| formula | space group | system | functional | remark | result |
|---|---|---|---|---|---|
| W5Mo7 | P2/m | +2% biaxial strain in the (001) plane, other dimensions held | PBEsol | - | strain energy Es 24.35 meV per atom; mean biaxial stress (tension positive) 12.47 GPa |
| trigonal AlGa2In5N8 | P3m1 | [1-100], [11-20] shear strain component = +3.38% | PBEsol | - | strain energy Es 3.246 meV per atom; shear component of the stress tensor 2.234 GPa |
| tetragonal Ag2LaO4 | I41/a | biaxial ε∥ = +1.5%, (001) plane | PBEsol | - | strain energy Es 2.817 meV per atom; mean biaxial stress (tension positive) 2.443 GPa |
| monoclinic Pd5Fe2 | C2/c | uniaxial strain ∥ [010]: -2.4%, transverse dimensions constant | PBEsol | doubtful | strain energy Es 8.053 meV per atom |
| In2Te3 | Cmc21 | +1% biaxial strain in the (001) plane, other dimensions held | r2SCAN+D3(BJ) | - | strain energy Es 1.193 meV per atom; mean biaxial stress (tension positive) 0.570 GPa |
| monoclinic CdSnMg2Se4 | C2/m | under biaxial strain of +1.5% in the (010) plane, other dimensions fixed | PBEsol | - | strain energy Es 4.266 meV per atom; mean biaxial stress (tension positive) 2.070 GPa |
| tetragonal AuFeY2 | P4/mmm | biaxial ε∥ = +1.5%, (001) plane | WC | doubtful | strain energy Es 3.508 meV per atom |
| tetragonal ULi4O5 | I4/m | biaxial ε∥ = +0.75%, (001) plane | MACE-MPA-0 (machine-learned potential) | - | strain energy Es 0.520 meV per atom; mean biaxial stress (tension positive) 1.041 GPa |
| tetragonal InNi2La2 | P4/mbm | biaxial ε∥ = +2.4%, (100) plane | MACE-MPA-0 (machine-learned potential) | - | strain energy Es 4.306 meV per atom; mean biaxial stress (tension positive) 1.548 GPa |
| L12 Pt3Ti | - | under uniaxial strain of +1% in the [001] direction | PET-OMAD-S (machine-learned potential) | - | strain energy Es 1.103 meV per atom; σ_uniaxial (tensile > 0) 2.394 GPa |
| Hg4ZnSe4Te | Imm2 | +2% biaxial strain in the (001) plane, other dimensions held | Stillinger-Weber (force field) | - | strain energy Es 7.661 meV per atom; mean biaxial stress (tension positive) 2.117 GPa |
| orthorhombic NbLa3O7 | Cmcm | [001], [100] shear strain component = +2.4% | SevenNet-l3i5 (machine-learned potential) | - | strain energy Es 2.131 meV per atom; shear component of the stress tensor 1.858 GPa |
| monoclinic BaSbO3 | C2/m | under uniaxial strain of +0.75% in the [001] direction | PBEsol | - | strain energy Es 0.386 meV per atom; σ_uniaxial (tensile > 0) 1.227 GPa |
| triclinic VNb3O10 | P1 | biaxial ε∥ = +0.8%, (001) plane | r²SCAN | - | strain energy Es 0.786 meV per atom; mean biaxial stress (tension positive) 1.726 GPa |
| tetragonal ZrBa2S2Te2 | I4/mmm | under uniaxial strain of -3% in the [001] direction | mBEEF | - | strain energy Es 6.531 meV per atom; σ_uniaxial (tensile > 0) -2.143 GPa |
| monoclinic Bi2ScSeS3Cl | Cm | biaxial ε∥ = -0.75%, (001) plane | PET-OMat-S+D3(BJ) (machine-learned potential) | doubtful: it relaxed to a cell whose proportions differ from the given one's by over 8% | strain energy Es 1.242 meV per atom; mean biaxial stress (tension positive) -1.029 GPa |
| orthorhombic AlGaPAs | Pmm2 | under biaxial strain of -3% in the (001) plane, other dimensions fixed | LDA | - | strain energy Es 23.10 meV per atom; mean biaxial stress (tension positive) -6.179 GPa |
| tetragonal GaInCdGeN4 | I-4 | under uniaxial strain of -3% in the [100] direction | MACE-MPA-0 (machine-learned potential) | - | strain energy Es 3.900 meV per atom; σ_uniaxial (tensile > 0) -2.897 GPa |
| tetragonal Zr3GeO8 | I-42m | under uniaxial strain of +1.6% in the [001] direction | rigid-ion Morse (force field) | - | strain energy Es 3.466 meV per atom; σ_uniaxial (tensile > 0) 6.117 GPa |
| rhombohedral Al2CuTi2 | R3m | under uniaxial strain of -1% in the [0001] direction | PET-OMAD-S (machine-learned potential) | - | strain energy Es 0.866 meV per atom; σ_uniaxial (tensile > 0) -1.805 GPa |
| Rb2KAg3Sb2 | R-3m | +2% biaxial strain in the (10-10) plane | r²SCAN | - | strain energy Es 2.069 meV per atom; mean biaxial stress (tension positive) 0.494 GPa |
| cubic InRhRuHf | P-43m | biaxial ε∥ = -1.5%, (111) plane | r²SCAN | - | strain energy Es 9.586 meV per atom; mean biaxial stress (tension positive) -6.107 GPa |
| 33R-SiC | R3m | +1.2% biaxial strain in the (10-10) plane | Vashishta (force field) | - | strain energy Es 4.121 meV per atom; mean biaxial stress (tension positive) 5.157 GPa |
| monoclinic AlIn3N3As | Pm | biaxial ε∥ = -1.2%, (100) plane | PBEsol | - | strain energy Es 3.533 meV per atom; mean biaxial stress (tension positive) -2.735 GPa |